r2SCAN gives the (11-2) surface of monoclinic Sn3WO6 (space group P2_1/m, no. 11) (remark: perhaps lowered by a distortion) a surface energy of 0.31 J/m2. r2SCAN+rVV10 gives the (110) surface of cubic Ba3GeO (space group Pm-3m, no. 221) a surface energy of 0.52 J/m2. r2SCAN+U predicts that the (21-1) surface of monoclinic NiCr2O7 (space group P2_1/c, no. 14) (remark: perhaps lowered by a distortion) has a surface energy of 0.29 J/m2. r2SCAN gives the (02-21) surface of FeCoSi2 (space group R3) a surface energy of 2.38 J/m2. r2SCAN gives the (11-1) surface of low-temperature monoclinic BaBiO3 (space group P21/c) a surface energy of 0.65 J/m2. r2SCAN predicts that the (320) surface of MgBeS2 (space group Pna21) has a surface energy of 0.57 J/m2. r2SCAN predicts that the (213) surface of anatase HfO2 (space group I4_1/amd, no. 141) has a surface energy of 1.35 J/m2. r2SCAN predicts that the (010) surface of LaBi3Te6 (space group C2/m) has a surface energy of 0.20 J/m2. r2SCAN+rVV10 predicts that the (0001) surface of trigonal W2Se7 (space group P3, no. 143) has a surface energy of 0.15 J/m2. r2SCAN predicts that the (011) surface of triclinic Zn12GaAl3Sb8Te10 (space group P1, no. 1) (remark: may be polar) has a surface energy of 0.42 J/m2. r2SCAN gives the (01-12) surface of rhombohedral Lu2W3O12 (space group R-3c, no. 167) a surface energy of 0.42 J/m2. r2SCAN predicts that the (331) surface of Hf2Al3 (space group Fdd2) has a surface energy of 2.00 J/m2.